Computed values

crystal, case, functional, remark, "absolute IR intensity A per cell (E ∥ surface, both directions summed) [km/mol]"
hydroxylated (101) face of α-cristobalite SiO2 with 4.9 OH nm⁻² present as single silanols, "band of the Si-O stretch of OH bonded to Si (mixed with the bend of OH bonded to Si; motion of the slab's own bonds; 5 modes per cell) at the reacting site before the step O-H* + RuCp2 → O-Ru(C5H5)* + CpH, lateral cell size 1.6 nm²", DFT (PBEsol), "not checked against measurements; rough, from few k-points", 610